First-principles data

We ran VASP (PBEsol with hybrid band edges) on niobium-doped WS₂ with a dopant concentration of 10^20.46 cm⁻³, grown at 775 °C and anion share 1 and found that its log₁₀ of the valence-band hole concentration in cm⁻³ is 20.46 and its supersaturation expressed as a chemical potential difference is 0.211 eV.

When the orthorhombic LiRuGe (010) surface [Cmcm] is calculated with r²SCAN, the specific surface energy is 0.4 J/m2.